Computed values

| crystal | space group | theory | remark | energy relative to the composition-weighted average of CoCu4 and CoFe4 in their R-3m forms [meV/atom] |
|---|---|---|---|---|
| Co2FeCu7 | Pm, No. 6 | AM05 | doubtful: it includes the strain energy of another functional's geometry | 11.11 |